Simulation summary

When the (110) facet of monoclinic Pd2AuAg2In2 [C2/m] (film thickness 11.3 Å) is calculated with DFT-HSE06, the D(E) averaged from about 0.2 eV below to about 0.2 eV above E_F is 0.290 states/eV per atom.

We ran BLYP on RbO4I [I41/a] and found that its computed band gap is 2.83 eV.

When Mg3La3Cu3As5P [P31m] is calculated with PET-MAD-S 1.6 (machine-learned potential), the VRH shear modulus G is 40.88 GPa, the E_Hill is 102.0 GPa, the ω_max(Γ) of the simulation cell is 315.2 cm^-1, the mixing enthalpy with respect to P3m1 MgLaCuP2 and P3m1 MgLaCuAs2 is 4.331 meV/atom, the ν (Hill average) is 0.247 and the longitudinal sound speed in the polycrystalline material is 4.723 km s⁻¹.

We ran HSE12 on a nanosheet of In3Ga3SSe5 and found that its computed largest E_g near the Fermi energy is 2.651 eV and its computed E_LUMO − E_HOMO is 2.651 eV.

We ran DFT-HSE06 on the (110) facet of tetragonal Zr5Zn [P4/mmm] (film thickness 6.7 Å) (remark: doubtful: it includes the strain energy of another functional's geometry) and found that its E_surf is 1.57 J m⁻².

When V_O⁰ (5-fold site) in orthorhombic SrTcO3 [Imma] (30-atom supercell, referenced to the pure elements) is calculated with MACE-MPA-0 (machine-learned potential), the E_f is 4.54 eV.

We ran r2SCAN+D3(BJ) on rhombohedral As3Se2SCl3 [R3] and found that its hole effective mass (harmonic mean over directions) is 0.889 m_0, its ω_max(Γ) of the simulation cell is 314.7 cm^-1 and its mixing enthalpy with respect to P3m1 AsSeCl and P3m1 AsSCl is 0.381 meV/atom.

When a (110)-cut slab of BaCa2Mg (slab thickness of about 12 Å, surface indexed in the ordered cell) is calculated with DFT-r2SCAN, the D(E) averaged from about 0.2 eV below to about 0.2 eV above E_F is 1.221 states/eV per atom.

We ran DFT-HSE06 on N substituting for O in a sheet of MoTlOCl4 (1 in 4) and found that its computed largest E_g near the Fermi energy is 1.590 eV, its computed E_LUMO − E_HOMO is 1.590 eV, its total spin magnetic moment of the cell is 3 Bohr magnetons and its maximum local spin moment is 0.478 Bohr magnetons.

We ran DFT-PBEsol on Cs2ScCoBr6 [P-3m1] and found that its average electron effective mass is 0.84 m_0.

We ran DFT-PBEsol on the (110) facet of tetragonal Fe3RhCo2 [P4/mmm] (film thickness 8.1 Å) and found that its mean nearest-neighbor separation is 2.398 Å, its film thickness t from the outermost nuclear positions is 6.134 Å and its shortest interatomic distance d_min is 2.313 Å.

When the (100) facet of monoclinic CaTi2WO8 [C2/m] (film thickness 3.5 Å) is calculated with DFT-PBEsol, the E_surf is 1.52 J m⁻².

We ran BEEF-vdW on the (100) facet of tetragonal MgPd5Zn2 [I4/mmm] (film thickness 8.2 Å) and found that its vacuum work function is 4.65 eV.

When the (101) facet of tetragonal BaMg2Bi2 [I4/mmm] (film thickness 13.2 Å) is calculated with DFT-HSE06, the electron affinity (EA) is 3.55 eV.

When monoclinic Co8NiPt2 [Cm] is calculated with PET-OMat-S (machine-learned potential), the K_0 is 131 GPa.

We ran MVS on the (010) facet of alpha-osmium tetraphosphide (film thickness 9.3 Å) and found that its ionization potential is 5.87 eV.

When the (110) facet of tetragonal TiNbV [P4/nmm] (film thickness 6.7 Å) is calculated with DFT-HSE06 (remark: doubtful: it includes the strain energy of another functional's geometry), the E_surf is 2.24 J m⁻².

We ran PET-MAD-S 1.6 (machine-learned potential) on Ga substituting for Hg in MgHgZn2Se4 [Cm] (1 in 4) and found that its substitution energy is -0.70 eV.

We ran DFT-HSE06 on the (001) facet of orthorhombic HfCoSi2 [Cmcm] (film thickness 3.9 Å) (remark: doubtful: it includes the strain energy of another functional's geometry) and found that its E_surf is 1.81 J m⁻².

When He_i⁰ in triclinic CaMg11Pd [P-1] (26 atoms/cell) is calculated with AM05, the D(E) averaged from about 0.4 eV below to about 0.4 eV above E_F is 0.469 states/eV per atom.

We ran DFT-HSE06 on Ir_Ga in rhombohedral indium gallium zinc oxide (InGaZnO4) [R3m] (substitution level 1/4) (remark: doubtful: differences from other cells or methods may come from unequal k-meshes, smearings or other settings) and found that its maximum local spin moment is 1.148 Bohr magnetons.

We ran SevenNet-l3i5 (machine-learned potential) on In_Sb in orthorhombic AuSb [Pnma] (substitution level 1/16) and found that its substitution energy is -0.37 eV.

We ran DFT-r2SCAN on orthorhombic BaPt2CuAu2 [Cccm] and found that its D(E) averaged from about 0.4 eV below to about 0.4 eV above E_F is 0.360 states/eV per atom, its VRH shear modulus G is 40.65 GPa, its E_Hill is 109.2 GPa, its mixing enthalpy with respect to P6/mmm BaPt2Au3 and P6/mmm BaPt2Cu3 is -13.03 meV/atom, its ν (Hill average) is 0.344 and its longitudinal sound speed in the polycrystalline material is 3.533 km s⁻¹.

We ran DFT-PBEsol on a neutral Sn vacancy in Ca2ZnSn [P4/mmm] (32-atom cell, from the pure elements) and found that its E_f is 1.73 eV.